First-principles data

When the (Ge_C + V_C) complex in diamond (C) (charge -1, spin 1/2, about C2h symmetry, nucleus: C with 4 C at 1.54 to 1.56 Å, 2.46 Å from the atom with the most spin, mean of 4 alike) is calculated with HSE06, the A_iso(¹³C) is 8.63 MHz, the ¹³C anisotropic hyperfine parameter b (A∥ = a + 2b) is 1.69 MHz, the site spin magnetisation (Voronoi-cell integration) is 0.012 electrons, the local s-channel spin population (PAW-sphere projection) is 0.001 electrons and the p-orbital spin population in the atom's PAW sphere is 0.008 electrons. When the (Al_Si + Sc_Si) complex in 4H-SiC (4H polytype, charge -1, spin 1/2, on the hexagonal site of Si and the quasi-cubic site of Si, about Cs symmetry, nucleus: C with 2 Si at 1.83 Å, 1 Al at 1.99 Å and 1 Sc at 2.14 Å, with the most spin) is calculated with HSE06, the A_iso(¹³C) is 55.5 MHz, the ¹³C anisotropic hyperfine parameter b (A∥ = a + 2b) is 56.4 MHz, the site spin magnetisation (Voronoi-cell integration) is 0.604 electrons, the local s-channel spin population (PAW-sphere projection) is 0.018 electrons and the p-orbital spin population in the atom's PAW sphere is 0.320 electrons.